DFT results

DFT (r2SCAN) gives zinc-blende aluminum arsenide (F-43m) (under biaxial strain of -1.5% in the (001) plane) an E_strain of 4.027 meV atom⁻¹ and a mean biaxial stress (tension positive) of -1.897 GPa.